Computed values

SC16 GaAs (Pa-3), neutral Ga-on-As antisite, 32-atom cell, Ga-rich by PBE -> defect formation energy 0.64 eV
ordered Ge0.5Si2.5N4 (Pm), neutral Ar at an interstitial site, 28-atom cell, from the pure elements by PET-OMat-S (machine-learned potential) -> defect formation energy 3.44 eV
TiTaC2 (R-3m), neutral O at an interstitial site, 28-atom cell, from the pure elements by MACE-MPA-0 (machine-learned potential) -> defect formation energy 2.09 eV
WN (P3m1), neutral N vacancy, 36-atom cell, N-rich by r2SCAN -> defect formation energy 1.60 eV
ordered Sc0.4In0.4Ga0.2N (R3m), neutral Ga-on-In antisite defect (site 2 of 2), 30-atom cell, from the pure elements by MACE-MPA-0 (machine-learned potential) -> defect formation energy -0.41 eV
ordered Mg0.375Zn0.625O (P3m1), neutral Mg monovacancy (site 3 of 3), 48-atom cell, from the pure elements by MACE-MPA-0 (machine-learned potential) -> defect formation energy 6.89 eV
Cu2InAlO4 (Pnnm), neutral In vacancy, 32-atom cell, from the pure elements by PBE -> defect formation energy 5.10 eV
ordered Ge0.25Si0.75O2 (Immm), neutral Ge-on-Si antisite defect (site 2 of 2), 48-atom cell, from the pure elements by LDA (remark: doubtful: it includes the strain energy of another functional's geometry) -> defect formation energy 3.27 eV
ScCdInO4 (R3m), neutral Sc-on-Cd antisite defect, 49-atom cell, from the pure elements by r2SCAN+D3(BJ)-ATM -> defect formation energy -5.41 eV
ordered ZrGe0.5Si0.5O4 (I-4), neutral O monovacancy (next to 1 Si), 24-atom cell, from the pure elements by PBEsol -> defect formation energy 5.84 eV
ordered Sn0.5Si0.5O2 (Cmmm), neutral O monovacancy (next to 1 Si and 2 Sn), under +1% of biaxial strain in the (001) plane ({001} on the underlying tetragonal axes), 24-atom cell, from the pure elements by PBE (remark: doubtful: it includes the strain energy of another functional's geometry) -> defect formation energy 3.39 eV
Ga2Al3Sb5 (Cm), neutral Al-on-Ga antisite (site 2 of 2), 30-atom cell, from the pure elements by PBE -> defect formation energy -0.02 eV